gaseous (diisopropylamino)silane (SiH3(NiPr2)), C atom (bonded to H, N and 2 C; one of 2 alike), single molecule in vacuum
functional: r2SCAN on r2SCAN+rVV10 geometries
Bader charge of C (ground state): 0.43 e
Bader charge of C (with the core hole, counting its charge): -0.72 e
range of the initial-state C 1s shifts over the like atoms (highest less lowest): 0.08 eV

gas-phase DEA channel In(SH)$_{2}$ + e⁻ → In(SH) + SH⁻
functional: ωB97M-V//ωB97X-D3(BJ)
remark: not checked against measurements
thermochemical threshold energy at 0 K: -0.86 eV

4-atom Ni cluster on bare β-Si$_{3}$N$_{4}$(0001), lowest-energy structure found, unreacted with the surface
functional: HSE06+D3(BJ)//r2SCAN+rVV10
remark: the same calculation in r2SCAN+rVV10 missed its lab check; the program warned about an electronic state; the surface is metastable, as it has a lower form
binding energy per atom against isolated adatoms (positive if bound): 0.08 eV
binding energy per atom against free atoms (positive if bound): 4.04 eV
energy to split into adsorbed clusters of 2 and 2 atoms: 0.22 eV

first intermediate in the aqueous cleavage of the Si-N bond of Si(OSiH3)2(NH2)-NHSiH3 (a cluster model of silicon oxynitride) by water (helped by H3PO4), 3 further explicit waters, etchant at 1 mol/L, associative path; at this point: adduct
functional: B3LYP-D4/C-PCM
Si-N distance (bond to the leaving group): 1.718 Å

the reaction CH2CH* → C2H2* + H* on Si-terminated C54-TiSi2(111)
functional: harmonic transition-state theory on RPBE//rev-vdW-DF2
log10 of the forward rate constant in s⁻¹ (200 °C): 6.4
log10 of the forward rate constant in s⁻¹ (300 °C): 7.6
log10 of the forward rate constant in s⁻¹ (400 °C): 8.4
log10 of the backward rate constant in s⁻¹ (300 °C, per site at unit coverages): 7.3

amorphous SiO$_{2}$ surface with 1.4 free OH/nm², etch step (*O)3Si(OH) + HCl(g) → (*O)3SiCl + H2O(g) (HCl replacing OH), initial d(Si-O) = 1.62, 1.63, 1.65, 1.66 Å at the reacting Si, 1.62 Å bond broken, cell area 1.45 nm²
functional: transition-state theory on RPBE//r2SCAN+rVV10
remark: r2SCAN+rVV10 missed its lab check on barriers; one patch of a glass that a learned potential made; one site of one small amorphous model; the surface is metastable, as it has a lower form
log10 of the rate of crossing the barrier in s⁻¹ (from the gas at 1 Torr, per free site, 25 °C): -16.8
log10 of the rate of crossing the barrier in s⁻¹ (from the gas at 1 Torr, per free site, 250 °C): -8.6
log10 of the rate of crossing the barrier in s⁻¹ (from the gas at 1 Torr, per free site, 600 °C): -4.1

2H-WS$_{2}$ [P6$_{3}$/mmc], Mg$_{\mathrm{W}}$ center
functional: HSE06
zero phonon line (hole capture at charge -2): 0.95 eV
relaxation energy (hole capture at charge -2): 0.04 eV
emission peak if radiative (hole capture at charge -2): 0.92 eV
emission width at 300 K (hole capture at charge -2): 0.10 eV

amorphous Al2O3 with 7.2 F per nm², top Al atom (originally bonded to 2 O and 2 F) carrying 2 acac (the surface has 2 F fewer), 1.11 nm² cell
functional: r2SCAN+rVV10
remark: crowded by its periodic images; one patch of a glass that a learned potential made; the surface is metastable, as it has a lower form
Bader charge of the Al atom: 2.60 e
total Bader charge of the ligands: -1.73 e
outward displacement of the Al atom: 0.51 Å
length of the Al atom's shortest bond to the surface: 1.79 Å
number of the Al atom's remaining bonds to the surface: 2

hexagonal Ru [P6$_{3}$/mmc], free-standing 0.7 nm thick (10-10) film, 6 atomic layers thick, both surfaces Ru-terminated and cut 0.78 Å above the subsurface layer, ordered N overlayer of 8.7 atoms nm⁻² on top, T = 300 K, current in the [1$\bar{2}$10] direction, atomic-sphere projection
functional: r2SCAN
remark: magnetic here, unlike the bulk, perhaps spuriously; functionals differ widely on its moments
share of the ballistic conductance (on the adsorbed N): 2.7 %
share of the ballistic conductance (layer 1 from the top): 15.4 %
share of the ballistic conductance (layer 2 from the top): 14.6 %
share of the ballistic conductance (layer 3 from the top): 16.0 %
share of the ballistic conductance (layer 4 from the top): 17.2 %
share of the ballistic conductance (layer 5 from the top): 15.7 %

Si, F$_{\mathrm{i}}$-In$_{\mathrm{Si}}$, lowest-energy configuration for each charge state
functional: r2SCAN
relaxation volume (charge 0): 23.3 Å³
slope of the formation energy with tensile biaxial strain in the (001) plane (charge 0, minimum over orientations): -183 meV/%
slope of the formation energy with tensile biaxial strain in the (001) plane (charge 0, maximum over orientations): -170 meV/%
slope of the formation energy with tensile strain under uniaxial stress along [110] (charge 0, minimum over orientations): -120 meV/%
slope of the formation energy with tensile strain under uniaxial stress along [110] (charge 0, maximum over orientations): -51 meV/%

gas-phase dissociative ionization e⁻ + SiMe3(OtBu) → SiMe2(OtBu) + CH3⁺ + 2 e⁻
functional: r2SCAN-D4//ωB97X-D3(BJ)
remark: not checked against measurements
thermochemical threshold energy at 0 K: 13.77 eV

Al(CH$_{3}$CH(CH$_{2}$)CH$_{3}$)2Br adsorbed on a (110)-oriented, aluminum-terminated Al$_{3}$Ti substrate
functional: rev-vdW-DF2
remark: this method missed its lab check; some starts fell apart, so it may be short-lived
adsorption energy (negative if bound): -1.41 eV
formation energy (against Al(s), HBr(g), CH4(g) and H2(g)): 2.59 eV

fluorinated m-HfO$_{2}$($\bar{1}$11) slab with 18.3 F atoms per nm² of surface, C atom (bonded to 3 H and Si; one of 3 alike) of intact adsorbed SiMe3Cl, θ = 0.76 nm⁻²
functional: HSE06 ΔSCF on r2SCAN+rVV10 geometries
remark: not checked against measurements; the surface is metastable, as it has a lower form; a bond of the surface opens
core-level C 1s binding-energy shift (relative to C bonded to 3 H and Si in gaseous SiMe3Cl): 0.88 eV

bare (110) face of molybdenum, bis(tert-butylimido)bis(dimethylamido)molybdenum adsorbed on a full inhibitor layer of butylphosphonic acid (bound by BuPO3H2 → PC4H10O3* + ½ H2; 5.9 per nm²), 1.54 nm² supercell
functional: r2SCAN+rVV10
remark: not checked against measurements
molecular adsorption energy (negative if bound): -0.62 eV

SiO$_{2}$ on (001)-oriented Si, Si dangling bond (backed by three O) with P in place of the Si (charge 0; 3.1 Å into the amorphous SiO2 from the interface; nearest its centre are P at 0.0 Å, O at 1.6 Å and O at 1.6 Å) in a stack
functional: PBEsol on HSE06 geometries
remark: atoms' shifts narrowly missed their lab check; one small model of the interface
initial-state O 1s binding-energy shift caused by the defect (one atom 3.6 Å from the defect's centre): 0.03 eV
initial-state O 1s binding-energy shift caused by the defect (mean over 4 atoms 3.8 Å from the defect's centre): -0.01 eV
initial-state O 1s binding-energy shift caused by the defect (one atom 3.9 Å from the defect's centre, the lower in value of 2 sorts there): -0.01 eV
initial-state O 1s binding-energy shift caused by the defect (one atom 3.9 Å from the defect's centre, the higher in value of 2 sorts there): 0.07 eV
initial-state Si 2p binding-energy shift caused by the defect (one atom 3.9 Å from the defect's centre): 0.00 eV

cadmium–tungsten neutral-atom pair in isolation, head-on approach along the lowest potential curve found, at the stated c.m. energy
functional: scalar-relativistic PBE0
remark: not checked against measurements
distance of closest approach (at 300 eV): 0.972 Å
distance of closest approach (at 1000 eV): 0.734 Å
distance of closest approach (at 3000 eV): 0.540 Å

a-HfO$_{2}$/a-Al$_{2}$O$_{3}$ stack, O atom (bonded to 2 Hf at 2.01 to 2.12 Å and 1 Al at 2.04 Å; 2.3 Å from the defect's centre; 1.0 Å into the amorphous HfO2 from the interface) at an O vacancy (charge 0; 1.0 Å into the amorphous Al2O3 from the interface) in a stack
functional: r2SCAN ΔSCF on HSE06 geometries
remark: atoms' shifts narrowly missed their lab check; one small model of the interface
core-level O 1s binding-energy shift (relative to the mean line inside the amorphous HfO2 without the defect): -0.08 eV

gas-phase dissociative ionization e⁻ + Si(OMe)3 → Si(OMe)2⁺ + OCH3 + 2 e⁻
functional: PBE0-D3(BJ)//ωB97X-D3(BJ)
remark: not checked against measurements
thermochemical threshold energy at 0 K: 11.18 eV

SiF$_{2}$CH$_{3}$* → CH$_{3}$* + SiF$_{2}$* reaction on silicon-terminated PtSi(011) (axes b < a < c)
functional: harmonic transition-state theory on r2SCAN+rVV10//rev-vdW-DF2
remark: the same calculation in rev-vdW-DF2 missed its lab check on barriers
log10 of the forward rate constant in s⁻¹ (200 °C): -1.1
log10 of the forward rate constant in s⁻¹ (300 °C): 1.2
log10 of the forward rate constant in s⁻¹ (400 °C): 2.8
log10 of the backward rate constant in s⁻¹ (300 °C, per site at unit coverages): -1.0

AlN(0001) with a mixed termination of 75% Al–NH$_{2}$ and 25% Al–NH$_{3}$, after F replaces 9.0 × 10¹⁴ NH$_{2}$ per cm², removal of one surface atom as AlF3(g), 1.00 nm² surface cell
functional: r2SCAN+rVV10
remark: not checked against measurements; an upper bound; the polar slab has an unscreened field
removal energy (at the easiest site found, with any ligands taken from the surface): 7.89 eV

the sublimation 2 Al(tmeda)H3(s) → Al2C12H38N4(g), chain structure, space group P21/c, 4 formula units per primitive cell
functional: rev-vdW-DF2
remark: this method missed its lab check on differences between like compounds; probably too high, as the crystal has no thermal expansion or disorder
sublimation entropy at 298 K and 1 bar: 276 J/(mol K)

W at the coincidence boundary between Mo (001) and TiN (001), Γ = 1/0.79 atoms/nm², 8:9 interface supercell, twisted by 45°, TiN lattice strained -0.7% and -0.7%
functional: r2SCAN
remark: this method missed its lab check; an idealized interface, with no sites tried inside the TiN
Rice-Wang change in the work of separation per solute atom (negative if embrittling) (solute on the TiN fracture surface): 4.91 eV
change in the work of separation per area (solute on the TiN fracture surface): 0.99 J/m²

missing O atom near the interface of amorphous SiO$_{2}$ with amorphous InGaZnO$_{4}$, atomistic model 2, at a depth of 4.2 Å in amorphous InGaZnO$_{4}$ from interface 1, 3-fold coordinated by Ga
functional: HSE06
remark: one site in one model
net spin moment (charge state +1): 1 μB
shortest distance across the vacancy, Ga-Ga (charge state +1): 3.29 Å
largest Hirshfeld spin of one atom, on Ga (charge state +1): 0.36 μB

a shorted capacitor of polar (Pca21) Hf0.5Zr0.5O2 (001) between Mo(110) electrodes, 8 cation planes thick, ordered alloy, bcc Mo strained to fit the film, abrupt single-domain model, polarization counted from cubic fluorite, with 1 O added for each outermost cation at its top interface, at the top electrode
functional: LDA on r2SCAN+rVV10 geometries
remark: the same calculation in r2SCAN+rVV10 missed its lab check; includes any change in the interface's bonding
change in the electron barrier on polarization switching (pointing away from the electrode minus toward it): 0.31 eV

orthorhombic IrSi [Pnma], H trapped at a vacancy of Ir, H with 1 Ir and 1 Si neighbors
functional: r2SCAN
shortest H-Ir distance: 1.64 Å
shortest H-Si distance: 1.89 Å
distance of H from the nearest ideal Ir site (a vacated one): 1.20 Å

Mo3Al [Pm-3n], interstitial Mo
functional: r2SCAN
relaxation volume (216-site supercell): 26.6 Å³
distance from the defect atom to the nearest Al atom: 2.33 Å

carbon–titanium neutral-atom pair in isolation, lowest-energy spin-unrestricted solution found
functional: scalar-relativistic PBE0
remark: unlike r2SCAN's
net number of unpaired spins (0.4 Å apart): 2
net number of unpaired spins (0.45 Å apart): 2
net number of unpaired spins (0.5 Å apart): 2

W/W$_{2}$N/W via interface, bcc (110) on both sides, with ≈10 Å of melt-quenched W$_{2}$N, small samples, N = 3, lowest-energy one taken, film stack named from the bottom layer upward, close-packed directions parallel
functional: LAK + Landauer transport
remark: the same calculation in r2SCAN missed its lab check on sharp joins of pure metals; a learned potential made the glass; the film has reacted with the leads
specific resistance: 4.34 fΩ m²
mean electron reflection probability: 75.2 %
Landauer conductance per area: 0.1733 ×10¹⁵ S/m²

wurtzite GaN with Y on 33.3% of the cation sites, (0001) film at +2% biaxial strain, one quasi-random Ga32Y16N48 cell, uniform polarization reversal through the layered hexagonal structure
functional: PBEsol
remark: not checked against measurements
switching barrier: 231.7 meV per formula unit
energy of the reversed state relative to the start, with the dopants left in place: -0.2 meV per formula unit

W native oxide, modeled as a-WO$_{3}$ with 4.1 OH/nm², reaction [C4H9S]* + MoO2Cl2 → Cl* + [C4H9S]MoO2Cl at a full inhibitor layer of butanethiol (bound by BuSH + OH* → C4H9S* + H2O; 4.1 per nm²), less one molecule per cell,, surface cell area 1.46 nm², p = 10 Pa
functional: transition-state theory on optB88-vdW//r2SCAN+rVV10
remark: not checked against measurements; from a constrained structure, not a true saddle; one patch of a glass that a learned potential made; with estimated vibrations
Arrhenius activation energy of the reaction from the adsorbed state (400 °C): 1.28 eV
log10 of the rate constant of the reaction from the adsorbed state in s⁻¹ (400 °C): 3.7
log10 of the reaction probability per collision (400 °C): -7.1

a-InGaZnO$_{4}$ at a low density of 5.53 g/cm³, In atom (bonded to 6 O; 3.34 Å from the defect) at an O vacancy (charge +2; the missing O was bonded to 2 In and 2 Zn; nearest metals In at 2.0 Å, Zn at 2.5 Å, In at 2.6 Å, Zn at 3.1 Å and Zn at 3.3 Å)
functional: r2SCAN
remark: such values missed their lab check, which had only other elements; a learned potential made the glass; includes a lasting rearrangement of the glass
quadrupole coupling C_Q of ¹¹⁵In: -269 MHz
field-gradient asymmetry η: 0.40

Ir adatom on free-standing O-doped 1H-WS$_{2}$ monolayer (one upper-face S replaced by O)
functional: r2SCAN+rVV10
remark: this method missed its lab check
energy relative to the free atom (at the transition state for passing through): 0.71 eV
energy relative to bulk Ir (at the transition state for passing through): 8.30 eV
energy relative to an adatom on the pristine sheet (at the transition state for passing through): 3.52 eV